MgCdSi2Sb4 (I-4) was studied in PBEsol+D3(BJ), where its E_f equals 0.10 eV atom⁻¹.
InAlBSb3 (#31) was studied in GGA-PBEsol, where its E_f equals 0.20 eV atom⁻¹.
Within GGA-PBEsol, ZrTiPd (P4/mmm) is found to have a calculated energy gap of 0.00 eV.
Li2InGaSe4 (#82) (+3% uniaxial strain along [001]) was studied in r²SCAN, where its mean ε_trans equals -1.236 %.
GaGe3C3N (#6) was studied in LDA, where its average volume per atom equals 11.4 A^3/atom.
Within r²SCAN, Ba2GeS2Se2 (#11) is found to have a mh* (harmonic average over directions) of 0.728 mₑ and a highest zone-center phonon frequency of the computed cell of 397.4 cm⁻¹.
Pb7STe6 (#166) was studied in MACE-MPA-0 (machine-learned potential), where its shear modulus (VRH average) equals 20.63 GPa, its aggregate Young's modulus Y (VRH) equals 52.63 GPa, its C11 equals 65.28 GPa, its C12 equals 22.15 GPa, its C13 equals 30.19 GPa and its C33 equals 55.82 GPa.
K4ZnSb2 (#166) (+2% biaxial strain in the (10-10) plane, other dimensions held) was studied in PET-OMAD-S+D3(BJ) (machine-learned potential) (remark: without LO-TO splitting), where its top zone-centre optical mode equals 285 cm⁻¹.